| crystal | case | functional | remark | result |
|---|---|---|---|---|
| chlorinated α-Al2O3(0001) slab with a terminal Cl density of 5.1 nm⁻² and a bridging OH density of 5.1 nm⁻² | surface Al atom (bonded to 3 O and Cl, and to N of the adsorbate; 1.9 Å below the adsorbate-free surface's top heavy atom) beside the adsorbed product of the step O-H* + SiH2(NEt2)2 → O-SiH2(NEt2)* + HNEt2, coverage = 0.73/nm2 | r2SCAN ΔSCF on r2SCAN+rVV10 geometries | its lab check passed, but had no case like this; its calibration, in a metal, may not carry over; the product may have lower forms | core-level Al 2p3/2 binding energy (from the vacuum level of the adsorbate-free surface, calibrated to one measured line) 81.04 eV |
| bare Al(111) | surface Al atom (bonded to 7 Al, and to Cl and W of the adsorbate; 0.3 Å above the adsorbate-free surface's top heavy atom) beside the adsorbed product of the step WCl5 → WCl4* + Cl*, coverage 0.91 per nm² | PBEsol ΔSCF on r2SCAN+rVV10 geometries | its lab check passed, but had no case like this; the product may have lower forms | core-level Al 2p3/2 binding energy (from the Fermi level, calibrated to one measured line) 73.20 eV; core-level Al 2p3/2 binding-energy shift (relative to the substrate's own line) 0.55 eV |
| clean AlN(10-10) slab | surface Al atom (bonded to 3 N, and to F of the adsorbate; 0.1 Å above the adsorbate-free surface's top heavy atom; one of 3 alike) beside reacted hexafluorobutadiene (split into 3 × F (on Al) and C4F3 (on Al and N)), coverage = 1.08/nm2 | PBEsol ΔSCF on r2SCAN+rVV10 geometries | its lab check passed, but had no case like this; its calibration, in a metal, may not carry over; other products may be lower | core-level Al 2p3/2 binding energy (from the vacuum level of the adsorbate-free surface, calibrated to one measured line) 77.98 eV |